| Formula | Symmetry | Theory | Result |
|---|---|---|---|
| PbBiPuO6 | P-31c | r2SCAN+U | sizes of spin moments (with spin-orbit coupling, Pu) 1.18 μB |
| FrMnBr3 | P63/mmc | r2SCAN+U+rVV10 | sizes of spin moments (with spin-orbit coupling, Mn) 4.54 μB |
| Rb3NpSb2Te6 | C2/m | r2SCAN+rVV10 | sizes of spin moments (with spin-orbit coupling, Np) 3.71 μB |
| CeMgSn2 | I-42m | DFT (r2SCAN) | sizes of spin moments (with spin-orbit coupling, Ce) 0.92 μB; net spin moment (with spin-orbit coupling) 0.95 μB per formula unit |